First-principles data

Calculations on an inhibitor layer of acetone (bound by acetone → C3H5O* + ½ H2) on bare Ru(0001) surface (0.6 molecules per nm² in a 1.57 nm² surface cell) with r2SCAN+rVV10 yield a mean d(C-Ru) of the bonds to the surface of 2.29 Å, a mean d(O-Ru) of the bonds to the surface of 2.22 Å, a mean qB of the largest adsorbed fragment of each molecule of -0.61 e and a change in the surface-normal dipole moment per cell compared with the uninhibited surface, positive if its positive end is on the vacuum side of 0.37 e Å.